DFT results

We ran r²SCAN+rVV10 on Ag3TaTe4 (space group P-43m) and found that its electron density-of-states effective mass is 2.4 mₑ, its N_C (300 K) is 9.1e+19 cm⁻³, its energy of the next conduction band above the lowest one is 0.36 eV, its effective mass of a hole (m*_h) is 0.58 mₑ, its hole DOS mass m_dh is 1.4 mₑ and its valence band effective density of states N_v at 300 K is 4.2e+19 cm⁻³.
When K2CeBiS4 (space group P2/m) is calculated with r²SCAN+rVV10, the electron density-of-states effective mass is 0.57 mₑ, the N_C (300 K) is 1.1e+19 cm⁻³, the separation between the lowest conduction band and the next one of the same spin is 0.44 eV, the energy separation to the opposite-spin conduction band minimum is 0.03 eV, the hole DOS mass m_dh is 16 mₑ and the valence band effective density of states N_v at 300 K is 1.5e+21 cm⁻³.
We ran r²SCAN on Rb₂(PF₆)F₂ (space group C2/m) and found that its electron density-of-states effective mass is 24 mₑ, its N_C (300 K) is 3e+21 cm⁻³, its separation between the lowest conduction band and the next one of the same spin is 4.60 eV, its energy separation to the opposite-spin conduction band minimum is 4.62 eV, its hole DOS mass m_dh is 21 mₑ and its valence band effective density of states N_v at 300 K is 2.4e+21 cm⁻³.
When Rb₂AuNpO₆ (space group I4/mmm) is calculated with r²SCAN, the electron density-of-states effective mass is 46 mₑ, the N_C (300 K) is 7.7e+21 cm⁻³, the energy of the next conduction band above the lowest one is 0.36 eV, the effective mass of a hole (m*_h) is 1.2 mₑ, the hole DOS mass m_dh is 3.6 mₑ and the valence band effective density of states N_v at 300 K is 1.7e+20 cm⁻³.